Simulation summary

ordered YNiGe₀.₅Si₀.₅ [No. 187] / r²SCAN (remark: doubtful: it relaxed to a cell whose proportions differ from the given one's by over 8%) / formation energy -0.81 eV/atom
calcium copper phosphide (CaCu₂P) [No. 119] / PET-OMat-S (machine-learned potential) / formation energy -0.45 eV/atom
Ti₄C₂SbAs [No. 187] / LAK (remark: doubtful: it includes the strain energy of another functional's geometry) / formation energy -0.78 eV/atom
TiCuAl₅ intermetallic [No. 123] / HSE06 / formation energy -0.23 eV/atom
GaInCuAuTeSe₃ [No. 1] / HSE06 / formation energy -0.47 eV/atom
ordered PtCd₀.₅Zn₀.₅ [No. 123] / MACE-MPA-0 (machine-learned potential) / formation energy -0.45 eV/atom
tantalum tungsten nitride (TaW₃N₄) [No. 35] / r2SCAN+D3(BJ) (remark: doubtful: it includes the strain energy of another functional's geometry) / formation energy -0.52 eV/atom
Ba₅OSe₄ [No. 71] / r2SCAN+D3(BJ) (remark: doubtful: it includes the strain energy of another functional's geometry) / formation energy -2.38 eV/atom